1. PdAlO₂ (space group R-3m): PBEsol+DMFT largest local d moment surviving at long times in the paramagnet 0.066 μ_B, maximum short-time (τ = 0) d-shell moment 0.879 μ_B, quasiparticle mass renormalisation 1.232
2. SrRhGa (space group P4/nmm): PBEsol+DMFT largest local d moment surviving at long times in the paramagnet 0.032 μ_B, maximum short-time (τ = 0) d-shell moment 1.112 μ_B, quasiparticle mass renormalisation 1.029
3. MgFePt₂ (space group P4/mmm), +1% (001) biaxial strain, out-of-plane dimension fixed: PBEsol+DMFT largest local d moment surviving at long times in the paramagnet 2.834 μ_B, maximum short-time (τ = 0) d-shell moment 2.977 μ_B
4. NaLi₂MoF₆ (space group R-3): PBEsol+DMFT largest local d moment surviving at long times in the paramagnet 2.877 μ_B, maximum short-time (τ = 0) d-shell moment 2.969 μ_B
5. half-Heusler HfPdSn (space group F-43m): PBEsol+DMFT largest local d moment surviving at long times in the paramagnet 0.023 μ_B, maximum short-time (τ = 0) d-shell moment 0.812 μ_B
6. GeV2S4Se2 (space group P-3m1): PBEsol+DMFT largest local d moment surviving at long times in the paramagnet 0.715 μ_B, maximum short-time (τ = 0) d-shell moment 1.925 μ_B, quasiparticle mass renormalisation 1.678
7. Mn2SnTe4 (space group Cmmm): PBEsol+DMFT (remark: not the ground state) largest local d moment surviving at long times in the paramagnet 4.748 μ_B, maximum short-time (τ = 0) d-shell moment 4.777 μ_B
8. Mg₂TiAl (space group P4/mmm): PBEsol+DMFT largest local d moment surviving at long times in the paramagnet 0.465 μ_B, maximum short-time (τ = 0) d-shell moment 1.817 μ_B, quasiparticle mass renormalisation 1.406
9. VPt₃ (space group Pm-3m), +1.5% uniaxial deformation along [001]: PBEsol+DMFT largest local d moment surviving at long times in the paramagnet 1.371 μ_B, maximum short-time (τ = 0) d-shell moment 2.219 μ_B, quasiparticle mass renormalisation 2.128
10. CrRu₂ (space group I4/mmm): PBEsol+DMFT largest local d moment surviving at long times in the paramagnet 0.491 μ_B, maximum short-time (τ = 0) d-shell moment 2.101 μ_B, quasiparticle mass renormalisation 1.341
11. RuPtO₄ (space group Cmmm), ε_biax = -1.2% in the (001) plane: PBEsol+DMFT largest local d moment surviving at long times in the paramagnet 1.198 μ_B, maximum short-time (τ = 0) d-shell moment 1.809 μ_B
12. Hf3VC4 (space group I4/mmm): PBEsol+DMFT largest local d moment surviving at long times in the paramagnet 0.220 μ_B, maximum short-time (τ = 0) d-shell moment 1.754 μ_B, quasiparticle mass renormalisation 1.139